hybrid DFT (HSE06) run on AlCoTa [Imma, #74] (remark: without LO-TO splitting) finished: top optical phonon = 519 cm⁻¹
MACE-MPA-0 (machine-learned potential) run on CuYTe2O8 [P-1, #2] (remark: doubtful: it relaxed to a cell whose proportions differ from the given one's by over 8%; without LO-TO splitting) finished: top optical phonon = 738 cm⁻¹
DFT (PBEsol) run on Zr3Ge3N8 [R-3m, #166] (remark: without LO-TO splitting) finished: top optical phonon = 825 cm⁻¹
DFT (r2SCAN) run on Pb2AcNaSe4 [I4/mmm, #139] (remark: without LO-TO splitting) finished: top optical phonon = 149 cm⁻¹
DFT (r2SCAN) run on AlGaCaSe2S2 [P21, #4], ε_biax = -1.6% in the (010) plane (remark: without LO-TO splitting) finished: top optical phonon = 451 cm⁻¹
DFT-LDA run on PdIn [Pm-3m] (remark: without LO-TO splitting) finished: top optical phonon = 148 cm⁻¹
DFT (PBEsol) run on PtCo5 [Cmmm, #65] (remark: without LO-TO splitting) finished: top optical phonon = 276 cm⁻¹
PET-MAD-S 1.6 (machine-learned potential) run on GaNaAs [C2/m, #12] (remark: without LO-TO splitting) finished: top optical phonon = 262 cm⁻¹
PET-OMat-S (machine-learned potential) run on Ir3VTi4 [I4/mmm, #139] (remark: without LO-TO splitting) finished: top optical phonon = 331 cm⁻¹
DFT (PBEsol) run on AgSc3Lu2Se8 [R3m, #160] (remark: without LO-TO splitting) finished: top optical phonon = 281 cm⁻¹
AM05 run on bismuth oxysulfide [P-3m1, #164], ε_biax = -1% in the (0001) plane (remark: without LO-TO splitting) finished: top optical phonon = 382 cm⁻¹
r2SCAN+rVV10 run on Ge2S3 [R-3, #148], uniaxial [0001] strain of +2% (remark: without LO-TO splitting) finished: top optical phonon = 317 cm⁻¹